Within ωB97X-D3(BJ), the abstraction reaction Ni(TMEDA)Cl₂ + NH₂ -> Ni(CH₃N(CH₂)CH₂CH₂N(CH₃)CH₃)Cl₂ + NH₃ (gas phase) (tmeda: tetramethylethylenediamine) (remark: spin-contaminated) is found to have a q_Ni (Hirshfeld, product 1) of 0.20 e.
the gas-phase abstraction Ni(Me-amd)2 + H → Ni(CH3NC(CH3)NCH2)(Me-amd) + H2 (Me-amd: N,N'-dimethylacetamidinate) was studied in ωB97X-D3(BJ) (remark: spin-contaminated), where its q_Ni (Hirshfeld, product 1) equals 0.20 e.